First-principles data

compound & symmetry & system & theory & remark & result \\
\hline
N atom adsorbed on the clean Cu(111) surface & - & at an adsorbate coverage of 1.14 per square nanometre & RPBE & - & d_min(N_ads-Cu_surf) 1.85 Å \\
single rhodium adatom on rhodium (111) with titanium on a quarter of the top-layer lattice sites & - & - & transition-state theory on RPBE with PBEsol's prefactor & not checked against measurements; the added element's arrangement is assumed & rate constant k_hop(25 °C) per path, easiest direction 9500 s⁻¹; rate constant k_hop(100 °C) per path, easiest direction 440000 s⁻¹; rate constant k_hop(250 °C) per path, easiest direction 3.5e+07 s⁻¹; rate constant k_hop(400 °C) per path, easiest direction 3.9e+08 s⁻¹ \\
the gas-phase oxidative addition Pt(CH3)2(CO)2 + H2 → PtH2(CH3)2(CO)2 & - & - & PW6B95-D3(BJ)//ωB97X-D3(BJ) & the same calculation in ωB97M-V missed its lab check on activation energies & activation enthalpy ΔH‡ at 298 K for the singlet pathway from isolated reactants 122.4 kJ mol⁻¹ \\
Mg interstitial in a-Si3N4 & - & total charge +2, E_F halfway between the band edges, sample mean over cells with the metal at each cell's lowest-energy site & DD-PBE0 on r2SCAN geometries & not checked against measurements; a learned potential made the glass; the guest binds to a flaw of the glass in some cells & E_sol vs. isolated Mg atom -2.12 eV \\
HfF4(100) surface & - & reaction Hf(CH3)* + F* + CH4(g) → Hf(CH3)2* + HF(g) at a top Hf atom (originally bonded to 6 F), simulation cell with a 1.52 nm² cross-section parallel to the surface & ωB97M-V//r2SCAN+rVV10 & not checked against measurements & energy of reaction for ligand uptake 2.52 eV \\
ligand exchange reaction [In(H2O)6]³⁺ + CH2N5⁻ → [In(CH3N5)(OH)(H2O)4]²⁺ + H2O in water & - & ligand, in any protonation state: 5-aminotetrazolate & r2SCAN-D4/SMD//B3LYP-D4 with no outer waters & the same calculation in ωB97M-V/SMD missed its lab check; the method's mean absolute error on like measurements is 8.8 log units & binding constant expressed as log10 K at 25 °C 13.5 \\
β-Si3N4 & P63/m & Ti on Si's site, neutral, 1e20 defects/cm³ & PBEsol (partly with r2SCAN force constants) + T-matrix and Boltzmann transport & the same calculation in r2SCAN missed its lab check; this method makes the pure crystal's conductivity far too high & ⟨τ_ph-def⁻¹⟩ at 2 THz (mass difference only) 0.083 ns⁻¹; ⟨τ_ph-def⁻¹⟩ at 3 THz (mass difference only) 0.56 ns⁻¹; ⟨τ_ph-def⁻¹⟩ at 4 THz (mass difference only) 1.5 ns⁻¹; ⟨τ_ph-def⁻¹⟩ at 6 THz (mass difference only) 14 ns⁻¹; ⟨τ_ph-def⁻¹⟩ at 8 THz (mass difference only) 23 ns⁻¹; ⟨τ_ph-def⁻¹⟩ at 12 THz (mass difference only) 23 ns⁻¹ \\
loss of one H atom from adsorbed Ti(CH3) to the surface, forming Ti(CH2)* and H*, on Si-terminated TiSi2 (C54) (111) & - & - & harmonic transition-state theory on r2SCAN+rVV10//rev-vdW-DF2 & the same calculation in rev-vdW-DF2 missed its lab check on barriers; the barrier may be too low, as DFT didn't follow the whole path & log10 of the forward rate coefficient in s⁻¹ at 200 °C -1.6; log10 of the forward rate coefficient in s⁻¹ at 300 °C 0.6; log10 of the forward rate coefficient in s⁻¹ at 400 °C 2.2; log10 of the reverse reaction rate per site in s⁻¹ at unit coverages and 300 °C 3.5 \\
H2O/2OH defect from one additional water molecule in reduced-density a-InGaZnO4 (5.53 g/cm³) & - & at a site beside a void where it rests at charge 0 as two hydroxyls, with O bonded to In at 2.11 Å, In at 2.16 Å, and O bonded to Ga at 1.89 Å, Zn at 2.02 Å & HISS & a learned potential made the glass; not checked against measurements, and a related check on crystals missed; one site in one model & energy change on splitting the molecule into two hydroxyl groups -0.99 eV \\
elementary step CH3CH* → CH2CH* + H* on Si-terminated MoSi2(10-11) (hexagonal phase) & - & - & harmonic transition-state theory on optB88-vdW//rev-vdW-DF2 & the same calculation in rev-vdW-DF2 missed its lab check on barriers & log10 of the forward rate coefficient in s⁻¹ at 200 °C 4.2; log10 of the forward rate coefficient in s⁻¹ at 300 °C 5.7; log10 of the forward rate coefficient in s⁻¹ at 400 °C 6.7; log10 of the reverse reaction rate per site in s⁻¹ at unit coverages and 300 °C 5.9 \\
adsorption of HCl on Ta-terminated θ-TaN(0001) (bare) & - & intact molecule, surface coverage 1.12 nm^-2 & vdW-DF2 & the same calculation in r2SCAN+rVV10 missed its lab check; the surface is metastable, as it has a lower form; at best metastable, as a reacted form is lower in r2SCAN+rVV10 & adsorption energy E_ads (negative = exothermic) -0.15 eV \\
gaseous Mo(NtBu)2(OH)⁺ & - & singlet, cation of: bis(tert-butylimido)(hydroxo)molybdenum & ωB97X-D3(BJ) & - & zero-point energy E_ZP 7.324 eV \\
F⁻-induced Si–N bond scission in Si(NHSiH3)(NH2)2-NHSiH3 (a cluster representing silicon nitride) in water & - & 3 additional explicit water molecules, 1 M etchant, associative mechanism & r2SCAN-D4/SMD//B3LYP-D4 & this method missed its lab check & Gibbs free energy of association of the separated reactants into the reactant complex at 25 °C 18.2 kJ mol⁻¹; relative Gibbs energy of TS1 (Si-F formation, 25 °C, separated reactants taken as zero) 49.6 kJ mol⁻¹; Gibbs free energy of the first intermediate (adduct) relative to the separated reactants at 25 °C 33.4 kJ mol⁻¹; second-intermediate free energy referenced to the free reactants (adduct, 25 °C) 60.5 kJ mol⁻¹; ΔG(TS3, Si–N cleavage) vs. separated reactants at 25 °C 73.1 kJ mol⁻¹; free energy of the product complex with respect to the isolated reactants at 25 °C 7.2 kJ mol⁻¹ \\
niobium (Nb) & Im-3m, cubic & unsupported nanowire of diameter 1.52 nm with its axis along [100], made, 33 atoms per unit cell, T = 300 K, transport along the wire axis & r2SCAN & not checked against measurements; magnetic here, unlike the bulk, perhaps spuriously; functionals differ widely on its moments; its moments gain little, and may vanish with more k-points; the k-mesh may miscount a channel & ballistic conductance 24.0 G₀; Sharvin conductance per unit cross section G_Sh/A 1.02 ×10¹⁵ S/m²; ballistic conductance per unit area normalised by its bulk value 0.536; conductivity relative to bulk at the same constant relaxation time 0.354; G↑/(G↑ + G↓) in the ballistic limit (↑ = majority spin) 53 % \\
O-deficient, Mg-doped monoclinic ZrO2 (P21/c), 3.12% of cation sites holding Mg and 1.56% of O sites empty for charge neutrality & - & in-plane lattice fixed to the polar phase's (111) plane at -1% biaxial strain, most stable orientation of this phase, one Zr31MgO63 special quasirandom structure & r2SCAN+rVV10 & the monoclinic phase is strongly distorted & average Bader charge of Mg 1.77 e; average Bader charge of Zr 2.69 e; average Bader charge of O -1.35 e \\
cyclo[CH2CH2CHCHCH]* on Co(0001) & - & - & r2SCAN+rVV10//rev-vdW-DF2 & the same calculation in rev-vdW-DF2 missed its lab check & formation energy w.r.t. CH4(g) + H2(g) 4.72 eV \\
t-Hf0.5Zr0.5O2:Ca (P42/nmc) with 3.12% Ca on the cation sublattice and 1.56% charge-compensating V_O on the O sublattice & - & in-plane lattice fixed to the polar phase's (111) plane at +2% biaxial strain, most stable orientation of this phase, one Zr16Hf15CaO63 special quasirandom structure & r2SCAN+rVV10 & this method missed its lab check; the tetragonal cell is distorted, and is tetragonal only on average & total energy relative to the ferroelectric orthorhombic (Pca2_1) film 15.5 meV per formula unit \\
SiMe3(NEt2) adsorbed on hydroxylated anatase TiO2(001), with 4.7 terminal OH per nm² & - & intact molecule, surface coverage 0.78 nm^-2 & r2SCAN+rVV10 & not checked against measurements; the real surface's reconstruction is left out; at best metastable, as a reacted form is lower in r2SCAN+rVV10 & adsorption energy E_ads (negative = exothermic) -0.78 eV \\
Al7BN8 & Cm, monoclinic & Sb_Al center, atomically ordered alloy, substitution at the 4b Wyckoff site, 4 neighbouring N atoms, average site–N distance 1.90 Å & r2SCAN & - & Sb local moment for q = -3 (PAW sphere) 0.21 Bohr magnetons \\
the gas-phase dissociative ionization e⁻ + SeCl(NMe2) → SeCl + NMe2⁺ + 2 e⁻ & - & - & r2SCAN-D4//ωB97X-D3(BJ) & not checked against measurements; a ground state's spin is unsure; the ion is taken intact, though it has a lower isomer & thermochemical threshold at 0 K 10.79 eV \\
the aqueous equilibrium [Ge(HPO4)(OH)3]⁻ + H2O ⇌ [Ge(HPO4)(OH)4]²⁻ + H⁺ & - & ligand, in any protonation state: phosphate & ωB97M-V/SMD//B3LYP-D4 with 12 explicit outer waters & this method missed its lab check; the method's mean absolute error on like measurements is 1.6 log units & dissociation constant (pKa, 25 °C) 5.5; standard reaction Gibbs energy at 25 °C 31.2 kJ mol⁻¹ \\
amorphous HfO2 with 6.7 OH per nm² & - & methoxo(methyl)bis(methylcyclopentadienyl)hafnium adsorbed on a full inhibitor layer of acetic acid (bound by AcOH + OH* → C2H3O2* + H2O; 6.7 per nm²), less one molecule per cell,, 1.19 nm² cell, gas at 10 Pa & transition-state theory on r2SCAN+rVV10 & not checked against measurements; one patch of a glass that a learned potential made; with estimated vibrations & log10(equilibrium coverage) of the molecularly adsorbed species at 250 °C, as a fraction of sites and with reactions neglected -8.6 \\
OH-terminated α-cristobalite SiO2(101) bearing 4.9 single Si–OH groups per square nanometer & - & C atom (in C12H15HfO; bonded to H, 2 C and Hf; one of 8 alike) of the adsorbed product of the step O-Hf(MeCp)2(OMe)* + H2O → O-Hf(MeCp)2(OH)* + MeOH (earlier: Hf(MeCp)2Me(OMe) binds at O-H and loses Me as CH4), surface concentration Γ = 0.61 nm⁻² & r2SCAN+rVV10 & the product may have lower forms & internuclear distance of the carbon-hydrogen bond 1.08 Å; smallest bonded C–C distance 1.41 Å; max. C-C bond distance 1.42 Å; internuclear distance of the carbon-hafnium bond 2.51 Å; perpendicular height above the outermost heavy atom of the adsorbate-free substrate 3.6 Å \\
interstitial vanadium inside the layer in free-standing monolayer 2H-WSe2 & - & - & rev-vdW-DF2 & the same atoms are lower as another defect; such values missed their lab check & (+1/0) defect level above the top of the valence band 0.85 eV; (+1/0) defect level below the bottom of the conduction band 0.75 eV; (+1/0) charge transition level relative to the vacuum level -4.47 eV; (0/−1) defect level above the top of the valence band 1.74 eV; (0/−1) defect level below the bottom of the conduction band -0.14 eV; (0/-1) charge transition level relative to the vacuum level -3.57 eV \\
gas-phase reaction NH3 + SiF(OSiH3)3 → HF + Si(NH2)(OSiH3)3 & - & second reactant: a molecular model of a fluoride; surface modeled: silica & ωB97X-D3(BJ) & - & entropy of activation at 298 K with respect to the free reactants (singlet channel, 1 bar standard state) -169.2 J/(mol K); vibrational zero-point component of Δ‡H on the singlet PES referenced to the separated reactants 10.8 kJ mol⁻¹ \\
elementary step Mo(CO)3* + * → Mo(CO)2* + CO* on Mo(321) & - & - & rev-vdW-DF2 & - & molybdenum-carbon distance in the activated complex (bond being broken) 3.01 Å; absolute value of the transition-state imaginary frequency, frozen slab 48 cm^-1; q_Bader(ads) at the TS -3.06 e; zero-point energy contribution to the forward activation barrier -0.01 eV \\
the gas-phase reaction Co(acac)3 + H2O → Co(OH)(acac)2 + Hacac & - & acac: acetylacetonato & transition-state theory on ωB97M(2)//ωB97M-V & not checked against measurements; the saddle lies below the separated products; a ground state's spin is unsure; the products need a change of spin; the barrier from the reactants' complex may be much higher & log10 of the pseudo-first-order rate coefficient (s⁻¹) at 200 °C under 100 Pa of the co-reactant -10.2; log10 of the pseudo-first-order rate coefficient (s⁻¹) at 300 °C under 100 Pa of the co-reactant -7.9; log10 of the pseudo-first-order rate coefficient (s⁻¹) at 400 °C under 100 Pa of the co-reactant -6.3 \\
glassy Ga2O3 & - & O atom (bonded to 3 Ga; 3.20 Å from the defect) at an O vacancy (charge +2; the missing O was bonded to 2 Ga; nearest metals Ga at 2.4 Å, Ga at 2.7 Å, Ga at 3.0 Å, Ga at 3.3 Å and Ga at 3.5 Å) & LAK on r2SCAN geometries & such values missed their lab check; a learned potential made the glass & nuclear quadrupole coupling constant C_Q of ¹⁷O 4.31 MHz \\
amorphous gallium zinc oxide (1:2 Ga:Zn) with one O replaced by F & - & on a fourfold-coordinated O site with Zn neighbors at 1.96, 1.97, 1.99 and 2.00 Å in the defect-free host & HISS & a learned potential made the glass; not checked against measurements; one site in one model & (+1/−1) defect level below the bottom of the conduction band -0.09 eV \\
diamond cubic Si & Fd-3m & C on Si's site next to N on Si's site, in its lowest form at each charge & HSE06 & - & CTL (0/-1) referenced to the valence band edge, cell volume changed hydrostatically by -1.5% 0.545 eV; CTL (0/-1) referenced to the valence band edge, cell volume changed hydrostatically by +1.5% 0.589 eV; (0/-1) transition level above the valence band maximum under -2% biaxial (001) in-plane strain, for the lowest-energy orientation 0.433 eV; (0/-1) transition level above the valence band maximum under +2% biaxial (001) in-plane strain, for the lowest-energy orientation 0.434 eV; thermodynamic transition level (0/-1) relative to the valence band maximum, uniaxial stress along [110] giving -1% strain, energetically preferred orientation 0.478 eV; thermodynamic transition level (0/-1) relative to the valence band maximum, uniaxial stress along [110] giving +1% strain, energetically preferred orientation 0.531 eV \\
gaseous CoHF & - & name: fluorohydridocobalt & ωB97M-V//ωB97X-D3(BJ) & spin-contaminated & E(cation, optimized) − E(cation, neutral geometry) -0.68 eV \\
amorphous SiOCN with 11% H (modelled as Si40O40N18C10H14) & - & one CO molecule, at one cell's lowest site, centred 3.15 Å from the nearest atom of the undisturbed glass, closest contact O to H 2.95 Å & r2SCAN on r2SCAN+rVV10 geometries & not checked against measurements; the glass is a bond-switching model; for the intact gas, which may also react with the glass & binding energy of the dissolved species in the host (free gas as zero, negative if bound) -0.15 eV \\